formula & method & remark & electron barrier [eV] & hole barrier [eV] \\
\hline
B2 NdCd(110) deposited on α-SrTa2O6(001) & r²SCAN+rVV10 with HSE06 band edges & this method failed a lab check: a barrier's change between two metals on one substrate; 4f levels left out & 0.28 & 4.53 \\
orthorhombic RuB2(100) deposited on orthorhombic Ag2BaSnS4(010) & r²SCAN+rVV10 with HSE06 band edges & this method failed a lab check: a barrier's change between two metals on one substrate & 0.88 & 0.45 \\
Pm-3m CoAl(110) on P-62m CaP(10-10) & r²SCAN+rVV10 with HSE06 band edges & this method failed a lab check: a barrier's change between two metals on one substrate & 0.33 & 0.70 \\
tetragonal YSi2(001) deposited on hexagonal LaSeF(10-10) & r²SCAN+rVV10 with HSE06 band edges & this method failed a lab check: a barrier's change between two metals on one substrate & 0.62 & 1.83 \\